{"compound": "Zr4SSe7", "space_group": "Pm, #6", "system": "fixed Sn4SSe7 cell", "method": "PBE+D3(BJ)", "calculated lowest direct band-gap energy E_dir [eV]": 0.259}
{"compound": "MoWSe3Te", "space_group": "P3m1, #156", "method": "vdW-DF", "calculated lowest direct band-gap energy E_dir [eV]": 0.890}